Computed values

We ran LDA on trigonal V3Ta2TiN6 (space group P3m1) (in the TiTa2Nb3N6 lattice) and found that its theoretical energy gap is 0.00 eV.
When tetragonal Al2YLa (space group P4/mmm) is calculated with PET-OMat-S (machine-learned potential), the formation energy per atom is -0.40 eV/atom.
We ran HSE on cubic Pd3TiSi8 (space group Pm-3m) and found that its mean density of states in a window of roughly ±0.4 eV centred on EF is 0.267 states/eV per atom.
We ran PET-MAD-S 1.6 (machine-learned potential) on cubic CdPd7 (space group Fm-3m) and found that its lowest zone-center optical phonon frequency (negative if imaginary) is 97.26 cm⁻¹.
We ran PET-OMAD-S (machine-learned potential) on orthorhombic CuPdLa2 (space group Amm2) (remark: doubtful: it relaxed to a cell whose proportions differ from the given one's by over 8%) and found that its compression modulus is 60 GPa.
We ran optPBE-vdW on rhombohedral ZnMgSe2 (space group R3m) ((0001)-plane biaxial strain: +3%, cell clamped out of plane) and found that its E_strain is 15.25 meV/atom and its mean biaxial stress (tension positive) is 3.077 GPa.
When Ca4ZnCuO6 (space group C2/m) is calculated with HSE, the largest local spin magnetic moment μ_spin is 0.625 μB.
When cubic SnAu2Mg (space group Fm-3m) is calculated with GGA-PBEsol (remark: without LO-TO splitting), the ω_max(Γ) is 189 cm⁻¹.
When hexagonal Y4C2SSe (space group P-6m2) is calculated with HSE12, the volume is 19.6 Å^3/atom.
We ran r²SCANh on rhombohedral BaTiO3 (space group R3m) (+0.8% biaxial strain in the (0001) plane) and found that its theoretical energy gap is 3.76 eV. Experimentally, unstrained BaTiO3 (perovskite, P4mm) has a band gap of 3.3 eV (approximate).
We ran MACE-MPA-0 (machine-learned potential) on Ta6NiPt (space group Pm-3) and found that its volume is 16.6 Å^3/atom.
We ran optB88-vdW on orthorhombic AlGa3InN5 (space group Imm2) (remark: doubtful: it includes the strain energy of another functional's geometry) and found that its formation energy per atom is -0.67 eV/atom.